Computed values

a free-standing HfO<sub>2</sub> slab (parent phase: monoclinic P21/c, orientation: (001), cation layers: 6) (2 × 1 lateral supercell, no passivation, In_Hf ×2 and V_O ×1 per 53 Å² cell, dopants in the mid-slab layers) was studied in one-shot HSE06 on r2SCAN+rVV10 orbitals and geometries (remark: not checked against measurements), where its solution energy (taking up bixbyite In2O3 and giving off monoclinic HfO2) equals 1.012 eV per In.
Within LDA on r2SCAN+rVV10 geometries, a free-standing (0001) film of 7 cation layers cut from wurtzite (P63mc) AlN (2×2 cell, with 3 × (OH⁻ added on the positive face and H⁺ added on the negative face), doped with 1 In for Al per 33 Å² cell, dopants in the outermost cation layer at the polarization's negative face) (remark: not checked against measurements) is found to have a solution energy (taking up wurtzite InN and giving off wurtzite AlN) of 0.496 eV per In.